DFT results

crystal, space group, theory, remark, E_f [eV per atom]
orthorhombic MgAlGaO4, "Cmc21, No. 36", r2SCAN+rVV10, -, -2.78
tetragonal Rb2AlH5, "P4/mmm, No. 123", DFT (r2SCAN), -, -0.31
hexagonal TaCuSe2, "P63mc, No. 186", hybrid DFT (HSE06), -, -0.68
tetragonal HfTaSi, "P4/nmm, No. 129", hybrid DFT (HSE06), doubtful: it includes the strain energy of another functional's geometry, -0.74
Lu2AgP2O, C2/m, r2SCAN+D3(BJ)-ATM, -, -1.77
tetragonal Cs2SrMgBi2, "P-4m2, No. 115", DFT-LDA, -, -0.75
monoclinic Ge3S4Se2, "C2/m, No. 12", SG4, doubtful: it includes the strain energy of another functional's geometry, -0.23
tetragonal Au3InAl2, "P4/mmm, No. 123", r2SCAN+rVV10, -, -0.19
orthorhombic InAl2NP2, "Imm2, No. 44", r2SCAN+rVV10, doubtful: it includes the strain energy of another functional's geometry, -0.69
NaLiTe, P4/nmm, DFT (r2SCAN), -, -1.19
Al4NiZn3, P4/mmm, hybrid DFT (HSE06), doubtful: it includes the strain energy of another functional's geometry, -0.13
tetragonal LaOsGe3, "I4mm, No. 107", RPA@r2SCAN, doubtful: it includes the strain energy of another functional's geometry, -0.48
tetragonal YZrSb, "P4/nmm, No. 129", hybrid DFT (HSE06), -, -0.98
Ca3Cd2, Immm, PET-OMAD-S (machine-learned potential), -, -0.26
Cs2Rb2AuI2Cl, P2/m, DFT (r2SCAN), -, -1.54
tetragonal Cs2SeI4, "I4/mmm, No. 139", SCAN+rVV10, -, -1.21